DFT (PBEsol) gives GaAlS3 (Cm) an enthalpy of formation of -0.84 eV per atom.
MACE-MPA-0 (machine-learned potential) gives monoclinic Ga2AlN3 (gallium aluminum nitride) (Cm) an enthalpy of formation of -0.83 eV per atom.
rVV10 gives orthorhombic SnZnO2 (tin zinc oxide) (Pmma) an enthalpy of formation of -1.26 eV per atom.
PBE+D3(BJ) predicts that alpha-magnesium bismuthide (P-3m1) has an enthalpy of formation of -0.21 eV per atom. In the lab, it shows a formation enthalpy of -155 kJ/mol (La2O3 type (D5_2), 298 K).
DFT (LDA) gives rhombohedral ZnSiSb2 (R3m) (remark: doubtful: it includes the strain energy of another functional's geometry) an enthalpy of formation of 0.14 eV per atom.
revTPSS gives orthorhombic Ta2TiVO8 (tantalum titanium vanadium oxide) (Imm2) (remark: doubtful: it includes the strain energy of another functional's geometry) an enthalpy of formation of -2.70 eV per atom.
rVV10 gives hexagonal WTiS2Te2 (P-6m2) an enthalpy of formation of -0.58 eV per atom.
DFT (PBE) gives cubic Nb3Co20C6 (niobium cobalt carbide) (Fm-3m) an enthalpy of formation of 0.01 eV per atom.
PET-OMat-S (machine-learned potential) predicts that monoclinic W2NbCN2 (Cm) (Cm order with 56% unlike pairs) has an enthalpy of formation of -0.39 eV per atom.
r²SCAN+D3(BJ) gives SnMgO2 (P4mm) an enthalpy of formation of -1.96 eV per atom.
DFT (LDA) predicts that SnMo2VS8 (P-6m2) (remark: doubtful: it includes the strain energy of another functional's geometry) has an enthalpy of formation of -0.95 eV per atom.
WC gives trigonal La2BiAl3O9 (lanthanum bismuth aluminum oxide) (P-3m1) (remark: doubtful: it includes the strain energy of another functional's geometry) an enthalpy of formation of -2.97 eV per atom.
DFT (PBE) predicts that trigonal In2Al4AsPSb4 (P3m1) has an enthalpy of formation of -0.18 eV per atom.
PW91 predicts that monoclinic VPtSe2Te2 (P2/m) (remark: doubtful: it includes the strain energy of another functional's geometry) has an enthalpy of formation of -0.36 eV per atom.
DFT (r2SCAN) predicts that trigonal Al6N5Sb (P3m1) (remark: doubtful: it includes the strain energy of another functional's geometry) has an enthalpy of formation of -1.29 eV per atom.
DFT (PBEsol) predicts that trigonal K-Na-Sn compound KNaSn7 (P3m1) (remark: doubtful: it includes the strain energy of another functional's geometry) has an enthalpy of formation of -0.13 eV per atom.